Calculated properties

r2SCAN+rVV10 run on C₉H₁₄N₂O₂S [P-1] finished: number of 2p electrons per nitrogen atom in filled states = 3.7, occupied N 2p band center relative to the valence band maximum = -6.14 eV, number of 3p electrons per sulfur atom in filled states = 4.4, occupied S 3p band center relative to the valence band maximum = -1.18 eV
r²SCAN run on CaCr₂Al₂₀ [Fd-3m] finished: number of 3d electrons per chromium atom in filled states = 5.6, chromium 3d band centre (filled states only, Fermi level at zero) = -2.21 eV, number of 3p electrons per aluminum atom in filled states = 2.1, aluminum 3p band centre (filled states only, Fermi level at zero) = -4.32 eV
r2SCAN+rVV10 run on C₉H₇Br₂NO₂ [Cc] finished: number of 2p electrons per carbon atom in filled states = 2.6, occupied C 2p band center relative to the valence band maximum = -5.47 eV, number of 1s electrons per hydrogen atom in filled states = 0.6, occupied H 1s band center relative to the valence band maximum = -5.76 eV, number of 2p electrons per oxygen atom in filled states = 4.4, occupied O 2p band center relative to the valence band maximum = -4.68 eV
r²SCAN run on CaMg₂Zn [P4/nmm] finished: number of 3d electrons per zinc atom in filled states = 10, zinc 3d band centre (filled states only, Fermi level at zero) = -7.32 eV